First-principles data

bare amorphous InGaZnO4, intact adsorbed Ti(NMe2)4, coverage 0.86 per nm² | r²SCAN on r²SCAN+rVV10 geometries (remark: one small patch, and a learned potential made the glass; at best metastable, as a reacted form is lower) | change in the vacuum energy level from the adsorbate-free to the adsorbate-covered surface -1.48 eV
α-quartz SiO$_2$, pair made of substitutional germanium on the silicon site and substitutional carbon on the silicon site (GeSi–CSi), charge +1, spin 1/2, about C1 symmetry, nucleus: Si with 4 O at 1.61 to 1.62 Å, 4.17 Å from the atom with the most spin | r²SCAN on HSE06 geometries (remark: the isotropic part lacks core polarization) | A$_{iso}$(²⁹Si) 1.37 MHz | ²⁹Si dipolar hyperfine coupling T (A∥ = a$_{iso}$ + 2T) -0.17 MHz